- triclinic AlGa<sub>5</sub>PSb<sub>5</sub> (P1), Sb-site As (AsSb) (site 5 of 5), on 1 of 10 sublattice sites: r2SCAN+SOC (remark: doubtful: it includes the strain energy of another functional's geometry) ΔE<sub>sub</sub> -0.58 eV
- monoclinic Cr<sub>2</sub>HfN<sub>5</sub>Zr<sub>2</sub> (100) (C2/m), 10.4 Å thick film: PBEsol average nearest-neighbor distance 2.054 Å, slab thickness between the outermost nuclei 9.556 Å, minimum distance between any two atoms 1.899 Å